ordered Na1.5Li0.5ZrSe3 (space group C2/m) / r2SCAN / volumetric mass density: 4.359 g cm⁻³ / mean distance to the closest neighbouring atom: 2.743 angstrom / a-axis lattice constant: 6.955 angstrom / unit-cell parameter b: 11.97 angstrom / cell parameter along the c axis: 7.049 angstrom / β (conventional cell): 108.2 °